We ran r2SCAN+rVV10 on hexagonal Ac3Rb2AsS4 [P63/mmc, hexagonal] and found that its mass fraction released as S in the first step is 1.5 %.
We ran hybrid DFT (HSE06) on trigonal Sn2InGe2Te [P-3m1, trigonal] and found that its calculated bandgap is 0.39 eV.
When rhombohedral GaInMgTe4 [R3m, rhombohedral] is calculated with r2SCAN+rVV10, the E_f is -0.57 eV per atom.
When monoclinic calcium diantimonide [P21/m, monoclinic] is calculated with r2SCAN+rVV10, the E_f is -0.73 eV per atom.